Computed values

* monoclinic HfO2 (No. 14), H_i–V_Hf, μ_tot(q = +1) = 0 μB, μ_tot(q = 0) = 1 μB, q = +1 in a metastable atomic configuration: HISS + one-dimensional multiphonon theory with HSE06 coupling (remark: may be a broken-symmetry spin state; the host also self-traps holes; from an extrapolated curve; near or past the s-wave limit, so it only shows fast capture; such values missed their lab check badly, and real capture can be far faster) direct multiphonon capture cross-section at 300 K (hole capture at charge 0) 8.3e-15 cm²
* beta-Ga2O3, K_Ga center, Ga site in a shell of 4 O, mean radius 1.84 Å, charge states +2 and +1 with net moments of 4 μB and 3 μB respectively, the +1 state being metastable: HSE06 + one-dimensional multiphonon theory (remark: the same atoms are lower as another defect; the spin is unsure; the host also self-traps holes; other routes probably dominate; the repulsion is overstated; such values missed their lab check badly, and real capture can be far faster) direct multiphonon capture cross-section at 300 K (hole capture at charge +1) 2.3e-24 cm², direct multiphonon capture cross-section at 450 K (hole capture at charge +1) 3.5e-23 cm², direct multiphonon capture coefficient at 300 K (hole capture at charge +1) 1.4e-17 cm³/s, activation energy of the capture cross-section near 300 K (hole capture at charge +1) 0.19 eV
* zinc-blende GaAs, V_Ga–Be_Ga, μ_tot(q = 0) = 0 μB, μ_tot(q = -1) = 1 μB, q = -1 in a metastable atomic configuration: HSE06 + one-dimensional multiphonon theory (remark: the same atoms are lower as another defect; the spin is unsure; may be a broken-symmetry spin state; from an extrapolated curve; near or past the s-wave limit, so it only shows fast capture; such values missed their lab check badly, and real capture can be far faster) direct multiphonon capture cross-section at 300 K (hole capture at charge -1) 1.6e-13 cm², direct multiphonon capture cross-section at 150 K (hole capture at charge -1) 1.4e-13 cm², direct multiphonon capture cross-section at 450 K (hole capture at charge -1) 1.4e-13 cm², direct multiphonon capture coefficient at 300 K (hole capture at charge -1) 2.4e-06 cm³/s, activation energy of the capture cross-section near 300 K (hole capture at charge -1) 0.00 eV
* hexagonal La2O3 (No. 164), Ti_La center, spin state with total moment 0 μB for defect charge -1 and 1 μB for defect charge -2: r²SCAN + one-dimensional multiphonon theory with HSE06 coupling (remark: the spin is unsure; a lower electronic state was found; from an extrapolated curve; such values missed their lab check badly, and real capture can be far faster) direct multiphonon capture cross-section at 300 K (electron capture at charge -1) 3.4e-19 cm²
* wurtzite AlN (P63mc), Ga on Al's site next to a vacancy of N, net spin 0 μB at charge +1 and 1 μB at charge 0: HISS + one-dimensional multiphonon theory with HSE06 coupling (remark: from an extrapolated curve; other routes probably dominate; such values missed their lab check badly, and real capture can be far faster) direct multiphonon capture cross-section at 300 K (electron capture at charge +1) 1.3e-17 cm²
* 3C-SiC (No. 216), Mg_Si center, spin state with total moment 1 μB for defect charge -1 and 0 μB for defect charge -2: DD-r²SCAN + one-dimensional multiphonon theory with HSE06 coupling (remark: such values missed their lab check badly, and real capture can be far faster) direct multiphonon capture cross-section at 300 K (electron capture at charge -1) 1.2e-20 cm²
* rutile TiO2, Ru_Ti center, μ_tot(q = +1) = 3 μB, μ_tot(q = 0) = 2 μB, q = +1 in a metastable atomic configuration: HISS + one-dimensional multiphonon theory with HSE06 coupling (remark: depends on the cell's size; from an extrapolated curve; other routes probably dominate; depends on where the coupling is taken; such values missed their lab check badly, and real capture can be far faster) direct multiphonon capture cross-section at 300 K (electron capture at charge +1) 2.6e-21 cm²
* alpha-quartz SiO2 (P3221), S on O's site next to Sn on Si's site, net spin 0 μB at charge 0 and 1 μB at charge -1: HSE06 + one-dimensional multiphonon theory (remark: one vibration describes it poorly; near or past the s-wave limit, so it only shows fast capture; such values missed their lab check badly, and real capture can be far faster) direct multiphonon capture cross-section at 300 K (electron capture at charge 0) 2e-13 cm², direct multiphonon capture cross-section at 150 K (electron capture at charge 0) 2.9e-13 cm², direct multiphonon capture cross-section at 450 K (electron capture at charge 0) 1.5e-13 cm², direct multiphonon capture coefficient at 300 K (electron capture at charge 0) 3.3e-06 cm³/s, activation energy of the capture cross-section near 300 K (electron capture at charge 0) -0.02 eV
* cuprite Cu2O, H_i center, μ_tot(q = 0) = 1 μB, μ_tot(q = -1) = 0 μB, q = -1 in a metastable atomic configuration: HSE06 + one-dimensional multiphonon theory (remark: such values missed their lab check badly, and real capture can be far faster) direct multiphonon capture cross-section at 300 K (electron capture at charge 0) 1.1e-16 cm², direct multiphonon capture cross-section at 150 K (electron capture at charge 0) 8.4e-17 cm², direct multiphonon capture cross-section at 450 K (electron capture at charge 0) 1.5e-16 cm², direct multiphonon capture coefficient at 300 K (electron capture at charge 0) 1.4e-09 cm³/s, activation energy of the capture cross-section near 300 K (electron capture at charge 0) 0.02 eV
* α-GaN, V_N–Fe_Ga, spin state with total moment 4 μB for defect charge 0 and 3 μB for defect charge -1: r²SCAN + one-dimensional multiphonon theory with HSE06 coupling (remark: from an extrapolated curve; other routes probably dominate; such values missed their lab check badly, and real capture can be far faster) direct multiphonon capture cross-section at 300 K (hole capture at charge -1) 2.3e-18 cm²
* B4 ZnO, Pt_Zn center, spin state with total moment 1 μB for defect charge +1 and 0 μB for defect charge 0: DD-r²SCAN + one-dimensional multiphonon theory with HSE06 coupling (remark: the spin is unsure; near or past the s-wave limit, so it only shows fast capture; such values missed their lab check badly, and real capture can be far faster) direct multiphonon capture cross-section at 300 K (electron capture at charge +1) 2.8e-13 cm²
* cubic Y2O3 (No. 206), Ti_Y center, Y site in a shell of 6 O, mean radius 2.28 Å, charge states +2 and +1 with net moments of 1 μB and 0 μB respectively, the +1 state being metastable: HISS + one-dimensional multiphonon theory with HSE06 coupling (remark: the host also self-traps holes; such values missed their lab check badly, and real capture can be far faster) direct multiphonon capture cross-section at 300 K (hole capture at charge +1) 2.5e-20 cm²